Computed values

crystal, space group, case, method, remark, result
Cd3ZnTe3S, Pmm2, -2% uniaxial strain along [001], hybrid DFT (HSE06), -, atomic volume 30.8 Å³/atom
GaB2As3, Imm2, -, DFT (r2SCAN), without LO-TO splitting, maximum zone-center phonon frequency (no LO-TO splitting) 643 cm-1